DFT results

gaseous BHF2, name: difluoroborane; ωB97M-V//ωB97X-D3(BJ) (remark: DFT may falsely share the charge between the ion's pieces); change in the cation's energy on relaxing from the neutral's geometry (the cation is much stretched): -1.12 eV
the gas-phase dissociation GaH2I → GaHI + H; CCSD(T)//ωB97X-D3(BJ) (remark: not checked against measurements); bond dissociation energy at 0 K: 3.28 eV
ordered Hf₀.₅Zr₀.₅O₂ (No. 7), substitutional Si on the Hf site adjacent to a H interstitial defect, polar orthorhombic phase, Hf and Zr in alternate (001) planes, charge +1, C1 symmetry, local vibrational mode: the 2nd highest of 2, a bend or wag of H across its bond to O; r2SCAN (remark: the structure may be metastable in r2SCAN); fraction of the mode's kinetic energy localized on the defect's H atom: 0.92; fraction of the mode's kinetic energy on one O atom 0.98 Å from the defect H atom: 0.05
a-Al₂O₃ with 7.2 F/nm², reaction HfCl4 → HfCl3* + Cl*, lateral cell area 1.11 nm², under 10 Pa of gas; transition-state theory on rev-vdW-DF2//r2SCAN+rVV10 (remark: this method missed its lab check on sticking probabilities; an unconfirmed saddle; includes a rearrangement of the surface; one patch of a glass that a learned potential made; the slab has a lower form; with estimated vibrations); Arrhenius E_a of the reaction from the adsorbed state at 250 °C: 0.23 eV; log10 of the first-order rate constant for reaction of the adsorbed species, in s⁻¹, at 250 °C: 10.7; lg(r_f / s⁻¹) per site, reverse reaction excluded, T = 250 °C: 4.1
gas-phase reaction TiCl3(NHiPr) → TiCl3(NH2) + propene; PBE0-D3(BJ) (remark: not checked against measurements); ΔH‡ (298 K), one step: 267.1 kJ/mol; ΔS‡ (298 K, 1 bar), one step: 13 J/(mol K)
O vacancy with one H inside, in amorphous InGaO (cation ratio In:Ga = 1:1), Ga–H–In bridge in charge state -1, Ga–H 1.64 Å, H–In 2.09 Å, min. H···O separation 2.48 Å; r2SCAN (remark: a learned potential made the glass; this method's wavenumbers just missed their lab check); maximum harmonic vibrational wavenumber of H: 1655 1/cm; Q_B(H): -0.49 e
β-Si₃N₄(0001) surface with 6.0 NH₂ and 6.0 NH groups per nm², surface N atom (bonded to 2 H and Si, and to Ru of the adsorbate; donating an H bond to N; 0.1 Å above the adsorbate-free surface's top heavy atom) beside the adsorbed product of the step Ru(chd)(CO)3 → Ru(chd)(CO)2* + CO (chd = 1,3-cyclohexadiene), adsorbed at an areal density of 0.67/nm²; r2SCAN ΔSCF on r2SCAN+rVV10 geometries (remark: its lab check passed, but had no case like this; the product may have lower forms); N 1s binding energy (referenced to the vacuum level of the adsorbate-free surface, calibrated to one measured line): 402.51 eV; N 1s CLS relative to the substrate component: 2.09 eV; N 1s core-level shift excluding final-state screening, relative to the same line of the substrate: 1.69 eV; N 1s final-state shift vs. the substrate line: 0.40 eV
single Ni impurity on a lattice site in the uppermost plane of the stepped (211) surface of Rh; RPBE on rescaled rev-vdW-DF2 geometries (remark: the same calculation in rev-vdW-DF2 missed its lab check on pure metals); E_f(Ni_Rh) referenced to solid Rh and FM bulk Ni: -0.09 eV; E_segr from a like site at 4.5 Å depth to this site (negative if exothermic): -0.28 eV
diamond-cubic Ge (Fd-3m), W on Ge's site, neutral, 2 unpaired electrons, 1e20 defects/cm³; HSE06 (partly with r2SCAN force constants) + T-matrix and Boltzmann transport (remark: the same calculation in r2SCAN missed its lab check; leaves out scattering by the defect's spin or reorientation; from a small supercell, whose images affect the defect strongly); mean inverse phonon lifetime at 0.5 THz from the defect mass difference alone: 0.026 ns⁻¹; mean inverse phonon lifetime at 1 THz from the defect mass difference alone: 0.59 ns⁻¹; mean inverse phonon lifetime at 1.5 THz from the defect mass difference alone: 7.4 ns⁻¹; mean inverse phonon lifetime at 2 THz from the defect mass difference alone: 60 ns⁻¹; mean inverse phonon lifetime at 3 THz from the defect mass difference alone: 22 ns⁻¹; mean inverse phonon lifetime at 4 THz from the defect mass difference alone: 9.2 ns⁻¹
gas-phase reaction e + PH(SiH₃) → P(SiH₃) + H⁺ + 2e; B2GP-PLYP-D3(BJ)//ωB97X-D3(BJ) (remark: not checked against measurements); reaction threshold energy from thermochemistry at 0 K: 16.75 eV
Al on Si sites of the (011) twin boundary in the C54 polymorph of TiSi₂, 3.53 nm⁻² solute, setting a < b < c; r2SCAN (remark: the solute's site lies off the boundary plane); minimum Al-Si distance: 2.52 Å; minimum Al-Ti distance: 2.64 Å; q_Bader(Al solute): 0.96 e; change in grain boundary normal expansion with respect to the clean boundary: 0.08 Å
low-density a-InGaZnO₄ (ρ = 5.24 g/cm³), Zn atom (bonded to 4 O; 3.67 Å from the defect) at an O vacancy holding one H (charge +1; as H on metal; the missing O was bonded to 2 In and 2 Zn; nearest metals Zn at 1.7 Å, In at 2.3 Å, Zn at 2.4 Å, In at 2.8 Å and Zn at 4.3 Å); HSE06 on r2SCAN geometries (remark: such values missed their lab check; a learned potential made the glass; includes a lasting rearrangement of the glass); ⁶⁷Zn quadrupole coupling constant (C_Q): 37.9 MHz
Mo(110) with 0.9 Cl per nm² on its terrace, etch step *Mo + *Cl → MoCl(g) (the Mo is an adatom, and takes Cl from the terrace), 1.12 nm² cell; transition-state theory on rev-vdW-DF2//r2SCAN+rVV10 (remark: not checked against measurements; a higher saddle may lie on the way; the products lie above the transition state); log10 of the rate coefficient for barrier crossing in s⁻¹ at 25 °C: 3.1; log10 of the rate coefficient for barrier crossing in s⁻¹ at 250 °C: 7.3; log10 of the rate coefficient for barrier crossing in s⁻¹ at 600 °C: 9.5
Ti-substituted Al₀.₇₅Sc₀.₂₅N in the zinc blende structure, 18.8% of cation sites, charge-balanced by empty cation sites (6.25% of cation sites), 0 GPa, Al₂₄Sc₁₂Ti₉N₄₈ quasirandom supercell, single configuration; HSE06 on r2SCAN+rVV10 geometries (remark: not checked against measurements); highest occupied level relative to that of the wurtzite phase, aligned at the anions: -0.16 eV; conduction band minimum relative to that of the wurtzite phase, anion-aligned: -0.53 eV
gas-phase ion-pair formation e⁻ + Mo(NtBu) → Mo⁻ + NtBu⁺ (rearranged) + e⁻; B2GP-PLYP-D3(BJ)//ωB97X-D3(BJ) (remark: not checked against measurements; a ground state's spin is unsure; spin-contaminated); reaction threshold energy from thermochemistry at 0 K: 9.17 eV
argutite (germanium dioxide), substitutional N on the O site, defect charge 0, electron spin 1/2, point symmetry close to C_2v; DD-PBE0 on HSE06 geometries; total spin population on the Ge atoms: -0.02 electrons; total spin population on the N atoms: 0.90 electrons; total spin population on the O atoms: 0.12 electrons